First-principles data

At the DFT-r2SCAN level, cubic MgPtCuGa (space group F-43m) shows a unscreened plasma energy of free electrons of 8.06 eV, a lowest plasmon of 14.98 eV, a plasmonic quality −ε1/ε2 at 633 nm of 2.2, a sunlight absorbed by an opaque piece of 26 %, a daylight through a 10 nm film of 58 % and a mean interband ε2 from 800 to 2500 nm of 19.

According to DFT-r2SCAN, rhombohedral Rb<sub>2</sub>ScIO<sub>6</sub> (space group R-3m) has a hole mass (in the ab plane) of 3.9 m_e and a hole mass (along c) of 47 m_e.

According to r²SCAN+U, MgTi2VO6 (space group R3) has a bulk modulus of 186 GPa.

At the DFT-r2SCAN level, BaNi2Sb2 (space group I4/mmm) shows a states at the Fermi level of 0.54 per eV per atom.